Calculated properties

Compound & Space group & Case & Method & Remark & Result & experiment \\
\hline
NpSi & P2₁/m, No. 11 & +3% biaxial strain parallel to (100) & PBEsol & doubtful: this method may have relaxed the cell to another structure than the given one & unit-cell parameter a 4.726 Å; b lattice parameter 3.688 Å; c-axis lattice parameter 8.856 Å; crystal density 11.41 g/cm3; mean distance to the closest neighbouring atom 2.661 Å; shortest bond length from Np to its first coordination sphere 2.869 Å & - \\
BaAl₄ & I4/mmm, No. 139 & - & r2SCAN & - & unit-cell parameter a 4.559 Å; c-axis lattice parameter 11.33 Å; crystal density 3.458 g/cm3; mean distance to the closest neighbouring atom 2.869 Å; shortest bond length from Ba to its first coordination sphere 3.497 Å; longest Ba bond length in the first coordination shell 3.636 Å & a = 4.54, c = 11.16 Å (body-centred tetragonal), density = 3.54 g/cm³ (X-ray density) \\
ZrTi₂Pt₃Si₃ & P3m1, No. 156 & -2% biaxial strain parallel to (0001) & HSE06 & - & unit-cell parameter a 4.104 Å; c-axis lattice parameter 10.46 Å; crystal density 9.323 g/cm3; mean distance to the closest neighbouring atom 2.521 Å; shortest bond length from Ti to its first coordination sphere 2.500 Å; longest Ti bond length in the first coordination shell 2.529 Å & - \\
Cs₃BiBr₆ & Fm3̄m, No. 225 & - & r2SCAN & - & unit-cell parameter a 12.43 Å; crystal density 3.756 g/cm3; mean distance to the closest neighbouring atom 3.212 Å & - \\